Calculated properties

We ran PBE+D3(BJ) on a 2D sheet of AlIn3Sb2Bi2 in #42 (2 layers) and found that its mean distance to the closest neighbouring atom is 2.907 angstrom, its out-of-plane distance between the outermost atoms is 8.624 angstrom and its mean interlayer spacing ⟨d⟩ is 4.970 angstrom.
We ran DFT-PBEsol on the (010) surface of brannerite-type CdV2O6 in C2/m (5.3 Å film) and found that its mean distance to the closest neighbouring atom is 1.752 angstrom, its slab thickness d between the centres of the outermost atoms is 5.157 angstrom and its shortest interatomic contact is 1.632 angstrom.
When the (010) surface of CoPtNi in Imm2 (7.2 Å film) is calculated with DFT-PBEsol, the mean distance to the closest neighbouring atom is 2.472 angstrom, the slab thickness d between the centres of the outermost atoms is 5.317 angstrom and the shortest interatomic contact is 2.454 angstrom.
When the (0 1 0) facet of monoclinic Cu2SnS3 (11.6 Å film) is calculated with DFT-r2SCAN, the mean distance to the closest neighbouring atom is 2.291 angstrom, the slab thickness d between the centres of the outermost atoms is 9.926 angstrom and the shortest interatomic contact is 2.206 angstrom.
When the (11-20) facet of MgCdZn2S4 in #156 (6.0 Å film) is calculated with DFT-PBE, the mean distance to the closest neighbouring atom is 2.341 angstrom, the slab thickness d between the centres of the outermost atoms is 4.434 angstrom and the shortest interatomic contact is 2.265 angstrom.
We ran DFT-PBEsol on the (1 1 1) facet of Cu in #225 (4.1 Å film) and found that its mean distance to the closest neighbouring atom is 2.506 angstrom, its slab thickness d between the centres of the outermost atoms is 2.039 angstrom and its shortest interatomic contact is 2.506 angstrom.
We ran DFT-PBE on the (0 1 0) facet of GdScSi2 in #38 (6.3 Å film) and found that its mean distance to the closest neighbouring atom is 2.632 angstrom, its slab thickness d between the centres of the outermost atoms is 4.229 angstrom and its shortest interatomic contact is 2.386 angstrom.
When the (1 0 1) facet of Zr2Ir in #140 (10.6 Å film) is calculated with DFT-PBEsol, the mean distance to the closest neighbouring atom is 2.675 angstrom, the slab thickness d between the centres of the outermost atoms is 9.035 angstrom and the shortest interatomic contact is 2.606 angstrom.
We ran DFT-PBEsol on a 2D sheet of VSnSeS3 and found that its mean distance to the closest neighbouring atom is 2.394 angstrom, its out-of-plane distance between the outermost atoms is 2.887 angstrom, its cell parameter a is 3.442 angstrom, its b is 6.331 angstrom, its average distance between Se and its 3 nearest neighbours is 2.603 angstrom and its average distance between S and its 3 nearest neighbours is 2.473 angstrom.
When a 2D sheet of SnCrTe3 is calculated with DFT (LDA), the mean distance to the closest neighbouring atom is 2.701 angstrom, the out-of-plane distance between the outermost atoms is 3.368 angstrom, the cell parameter a is 6.880 angstrom and the average distance between Sn and its 4 nearest neighbours is 2.750 angstrom.
When the (0 1 0) facet of Al2B2N3P in #8 (6.7 Å film) is calculated with DFT-PBEsol, the mean distance to the closest neighbouring atom is 1.599 angstrom, the slab thickness d between the centres of the outermost atoms is 7.180 angstrom and the shortest interatomic contact is 1.344 angstrom.
When a sheet of Ta2Sn2Se5S3 is calculated with DFT-r2SCAN, the mean distance to the closest neighbouring atom is 2.558 angstrom, the out-of-plane distance between the outermost atoms is 3.141 angstrom, the cell parameter a is 7.235 angstrom, the b is 13.39 angstrom, the average distance between S and its 3 nearest neighbours is 2.553 angstrom and the average distance between Se and its 3 nearest neighbours is 2.679 angstrom.
We ran DFT-PBEsol on the (1 0 0) facet of ZrVP in #62 (6.6 Å film) and found that its mean distance to the closest neighbouring atom is 2.473 angstrom, its slab thickness d between the centres of the outermost atoms is 6.168 angstrom and its shortest interatomic contact is 2.372 angstrom.
We ran DFT-PBEsol on the (100) surface of C54 TiGe2 in Fddd (3.7 Å film) and found that its mean distance to the closest neighbouring atom is 2.519 angstrom, its slab thickness d between the centres of the outermost atoms is 2.389 angstrom and its shortest interatomic contact is 2.446 angstrom.
We ran DFT-PBE on the (11-20) facet of HgSnCO in #160 (14.5 Å film) and found that its mean distance to the closest neighbouring atom is 2.067 angstrom, its slab thickness d between the centres of the outermost atoms is 13.81 angstrom and its shortest interatomic contact is 1.950 angstrom.
When the (0 1 0) facet of TaIrSi in #62 (3.8 Å film) is calculated with DFT-PBE, the mean distance to the closest neighbouring atom is 2.528 angstrom, the slab thickness d between the centres of the outermost atoms is 2.696 angstrom and the shortest interatomic contact is 2.520 angstrom.